## Co1 Fe1 Pd2 (F-43m)
DFT-PBE results
net magnetic moment μ: 1.35 μB per atom

## MnOF (Pnma), -1% biaxial strain in the (100) plane
rev-vdW-DF2 results
net magnetic moment μ: 1.33 μB per atom

## FeNbS2Se2 (P-6m2)
DFT-r2SCAN results
net magnetic moment μ: 0.33 μB per atom

## titanium dibromide (Fm-3m)
r2SCAN+rVV10 results
net magnetic moment μ: 0.67 μB per atom

## K2 Li1 O6 Os2 (R-3), uniaxial [0001] strain of -0.8%
DFT-PBE results
net magnetic moment μ: 0.09 μB per atom

## HfRu3 (Pm-3m)
SCAN results
remark: doubtful
net magnetic moment μ: 0.00 μB per atom

## Fe2SbPSe6, sheet
DFT-r2SCAN results
net magnetic moment μ: 0.20 μB per atom

## B1 Co2 Zr4 (Fd-3m)
DFT-PBE results
net magnetic moment μ: 0.00 μB per atom

## MnCoNi6 (P4/mmm), -0.8% biaxial strain in the (001) plane
DFT-PBEsol results
net magnetic moment μ: 1.13 μB per atom

## chromium niobate (Pmn21)
DFT-PBEsol results
net magnetic moment μ: 0.50 μB per atom

## chromium monocarbide (I4/mmm), lattice fixed to that of CrN
DFT-PBEsol results
net magnetic moment μ: 0.00 μB per atom

## Mn1 O6 Sc1 W1 (C2/c)
DFT-r2SCAN results
net magnetic moment μ: 0.45 μB per atom

## O8 Sr4 Ta1 V1 (Cmmm)
DFT-r2SCAN results
net magnetic moment μ: 0.00 μB per atom

## iron palladium (R-3m), at 1.5 GPa
AM05 results
net magnetic moment μ: 1.58 μB per atom
expt.: FePd (disordered fcc, Fm-3m) at ambient pressure: saturation moment per atom 1.5 μB (298 K, atomically disordered)

## lacunar spinel Mo4AlS8 (F-43m), at 1.5 GPa
DFT-HSE06 results
net magnetic moment μ: 0.08 μB per atom

## Mn3 Pt1 (Pm-3m)
PW91 results
remark: not the ground state
net magnetic moment μ: 0.60 μB per atom

## Mo1 Re1 Te4 (P-6m2)
LDA (VWN) results
net magnetic moment μ: 0.00 μB per atom

## As2 Cl2 Cr1 Zn3 (Cmm2), [010], [001] shear strain component = +2.25%
DFT-PBEsol results
net magnetic moment μ: 0.50 μB per atom

## Cu1 Ni1 (P-6m2), at 5 GPa
LDA (VWN) results
remark: doubtful
net magnetic moment μ: 0.00 μB per atom

## Co1 Fe1 Pt1 (I4mm)
DFT-PBE results
net magnetic moment μ: 1.62 μB per atom

## Nb1 O8 Ti2 Zr1 (C222), +2.4% biaxial strain parallel to (010), zero out-of-plane strain
DFT-PBE results
net magnetic moment μ: 0.06 μB per atom

## As2 Br2 Mn1 V1 (Pm)
MS2 results
net magnetic moment μ: 0.69 μB per atom

## TaVSe5 (I4mm), at 2 GPa
revPBE results
remark: doubtful
net magnetic moment μ: 0.03 μB per atom

## Mn2 Si2 Sm1 (I4/mmm), under biaxial strain of -1% in the (001) plane
DFT-PBEsol results
net magnetic moment μ: 1.77 μB per atom